Computed values

chalcopyrite copper gallium disulfide, +0.75% biaxial strain in the (001) plane
functional: GLLB-SC
calculated band gap: 2.14 eV
expt.: unstrained CuGaS2 (chalcopyrite, I-42d): band gap 2.38 eV (298 K)

MnRh2In (R-3m)
functional: r2SCAN+rVV10
volume: 15.1 Å³ per atom

Ru$_2$Ge$_3$ (P$\bar{4}$c2), +3% biaxial strain in the (001) plane
functional: rev-vdW-DF2
calculated band gap: 0.18 eV
expt.: unstrained Ru2Ge3 (tetragonal (high-temperature), P-4c2): band gap 0.34 eV (high-temperature phase, from resistivity, resistivity vs temperature)

MoLaN$_3$ (Ama2)
functional: GGA-PBEsol
remark: without LO-TO splitting
highest phonon wavenumber at q = 0 (without LO–TO splitting): 912 1/cm